Computed values

| compound | space group | system | functional | calculated widest gap near the Fermi level [eV] | calculated gap between filled and empty levels [eV] |
|---|---|---|---|---|---|
| Ra-Cd-Bi compound Ra2CdBi2 | Ibam | neutral Bi vacancy (V(Bi)), supercell of 30 atoms | HSE | 0.616 | 0.000 |